Hf2ZrSe2Te4 [P3m1, no. 156], ε_[11-20] = +0.8%, uniaxial by r²SCAN → D(E) averaged from about 0.2 eV below to about 0.2 eV above E_F 0.145 states/eV per atom
Sr3InO [Pm-3m, no. 221], biaxial ε_∥ = -1%, (001) plane by revTPSS → V/N 28 Å³ per atom
CaF2-type NiSi2, [110], [001] shear strain component = +2.25% by optB88-vdW → D(E) averaged from about 0.2 eV below to about 0.2 eV above E_F 0.307 states/eV per atom, Fermi velocity averaged over the Fermi surface 6.967 10⁵ m/s, energy relative to the unstrained structure 1.039 meV per atom, σ_shear 1.210 GPa
Sc2O [P63mc] by PBEsol → lowest optical-branch frequency at the BZ center (negative for an imaginary mode) 38.66 1/cm